Task: estimate the r²SCAN-L result for YPd₂ZnGa₂ (space group P3̄m1, No. 164).
Answer: calculated band gap Eg 0.00 eV

Task: estimate the DFT (r2SCAN) result for K₆Au₂Se₃S (space group R3, No. 146).
Answer: calculated band gap Eg 2.60 eV

Q: What does TM give for HfTiSe4 (space group P2/m) (+2% biaxial strain in the (100) plane) (remark: doubtful: the gap is so narrow that the bands may be crossed or inverted)?
A: The calculated band gap Eg is 0.03 eV.

Q: What does DFT (r2SCAN) give for Rh₃Zn₂Sb (space group P3̄m1, No. 164) (uniaxial [112̄0] strain of +1%)?
A: The calculated band gap Eg is 0.00 eV.

Task: estimate the DFT (r2SCAN) result for Gd₂Si₂O₇ (space group C2/m, No. 12) (+0.75% (100) biaxial strain).
Answer: calculated band gap Eg 4.89 eV

Q: What does hybrid DFT (HSE06) give for LiVCoAl (space group F4̄3m, No. 216) (+2.4% (001) biaxial strain)?
A: The calculated band gap Eg is 0.80 eV.

Q: What does B3LYP give for Cu2Ga2SeS3 (space group C2)?
A: The calculated band gap Eg is 2.22 eV.
In the lab, CuGaS1.5Se0.5 (alloy, I-42d) shows an optical gap of 2.14 eV (absorption).

Q: What does BLYP give for PbGeO₄ (space group P4̄2₁m, No. 113) (at the lattice parameters of SnGeO₄)?
A: The calculated band gap Eg is 0.00 eV.

Task: estimate the hybrid DFT (HSE06) result for Na₂YSbTe₄ (space group P2/m, No. 10) (at the lattice parameters of Na₂LaSbTe₄).
Answer: calculated band gap Eg 1.32 eV

Q: What does DFT (LDA) give for ordered GaP₀.₅Sb₀.₅ (space group Pmc2₁, No. 26) (at the lattice parameters of Al₂PSb)?
A: The calculated band gap Eg is 0.00 eV.

Q: What does evGW0@r²SCAN give for Sb₂O₃ (space group P2₁/c, No. 14) (-3.6% (010) biaxial strain)?
A: The calculated band gap Eg is 3.43 eV.
When unstrained Sb2O3 (phase not stated) is measured, the band gap is 4.2 eV.

Task: estimate the DD-r²SCANH result for InCdBiBr2Cl4 (space group C2).
Answer: calculated band gap Eg 4.82 eV